We ran HSE06 on Hf(Al)–Hf(Al) in α-aluminum(III) oxide (charge 0, spin 1, about Ci symmetry, nucleus: O with 3 Al at 1.83 to 1.98 Å and 1 Hf at 2.08 Å, 2.08 Å from the atom with the most spin, mean of 2 alike) (remark: the ground state is unsure; the sign means little, as η is near 1) and found that its ¹⁷O CQ is -2.03 MHz and its quadrupolar asymmetry parameter ηQ is 0.97. We ran r2SCAN on HSE06 geometries on V(O)–Ca(Hf) in m-hafnium(IV) oxide (charge -1, spin 1/2, on the O site with 3 Hf at a mean 2.08 Å, about C1 symmetry, nucleus: O with 3 Hf at 2.06 to 2.11 Å, 2.11 Å from the atom with the most spin) (remark: the sign means little, as η is near 1) and found that its ¹⁷O CQ is -1.18 MHz.